First-principles data

Task: estimate the LDA result for Sn3Pb (Pm-3m).
Answer: enthalpy of formation 0.03 eV atom⁻¹

Q: What does r²SCAN give for ZnCrO3 (R-3)?
A: The lowest ω_opt(Γ) (< 0 if imaginary) is 121.2 1/cm.

Q: What does HSE give for SrCaCuGa (R3m)?
A: The calculated band gap Eg is 0.00 eV.

Task: estimate the HSE12+SOC result for CaCdBi (I4/mmm).
Answer: volume per atom 28.7 Å3/atom

Q: What does rSCAN give for BaPbTe2 (R-3m) (on the lattice of SrPbTe2)?
A: The calculated band gap Eg is 1.99 eV.

Q: What does GGA-PBEsol give for Pd5PtSn2 (I4/mmm)?
A: The N(E) within ~0.4 eV of EF is 0.392 states/eV per atom, the Voigt–Reuss–Hill shear modulus is 70.13 GPa, the modulus of elasticity (Hill average) is 187.1 GPa, the highest phonon frequency at q = 0 for the cell used in the calculation is 214.3 1/cm, the mixing energy relative to Pt3Sn and Pd3Sn in the Pm-3m structure is -9.929 meV/atom and the Poisson's ratio from the Hill-averaged bulk and shear moduli is 0.334.

Q: What does PET-MAD-S 1.6 (machine-learned potential) give for PdPt5Ag2 (Immm)?
A: The polycrystalline transverse sound velocity is 1.698 km s⁻¹ and the Debye temperature from elastic constants is 228.1 K.

Q: What does PBEsol+DMFT give for TiWTaC3 (P3m1)?
A: The calculated band gap Eg is 0.00 eV.

Q: What does LDA give for HfTa2 (P-62m) (remark: doubtful: it includes the strain energy of another functional's geometry)?
A: The enthalpy of formation is 0.32 eV atom⁻¹.

Task: estimate the r²SCAN result for Ba3MgO (Pm-3m).
Answer: lattice parameter a 5.594 Å, density 4.291 g/cm^3 and average nearest-neighbor distance ⟨dNN⟩ 3.029 Å

Task: estimate the GGA-PBEsol result for ordered MgGeAs0.5P1.5 (C2) (remark: doubtful).
Answer: effective mass of electrons 0.35 m₀

Q: What does GGA-PBEsol give for V4CP2N (P-3m1)?
A: The lowest ω_opt(Γ) (< 0 if imaginary) is 151.7 1/cm, the ρph(300 K) in the ab plane is 30.42 uOhm cm, the c-axis electron-phonon resistivity at 300 K is 32.22 uOhm cm, the electron-phonon interaction constant lambda is 0.585 and the mean free path le of conduction electrons at 300 K is 3.669 nm.

Q: What does r²SCAN give for SrIr2O6 (P-31m) (remark: doubtful)?
A: The Voigt–Reuss–Hill shear modulus is 38.11 GPa, the modulus of elasticity (Hill average) is 101.8 GPa, the elastic constant C11 is 221.3 GPa, the elastic constant C12 is 140.7 GPa, the elastic constant C13 is 63.60 GPa and the elastic constant C33 is 94.20 GPa.

Task: estimate the LAK result for δ-AuSn (P63/mmc) (-0.5% uniaxial strain along [11-20]).
Answer: N(E) within ~0.2 eV of EF 0.306 states/eV per atom and mean carrier speed at the Fermi energy 11.84 10⁵ m/s

Q: What does HSE give for magnesium hexafluorosilicate (Fm-3m)?
A: The volume per atom is 12.3 Å3/atom.

Task: estimate the HSE result for BaCaAg2Zn2 (P-3m1).
Answer: calculated band gap Eg 0.00 eV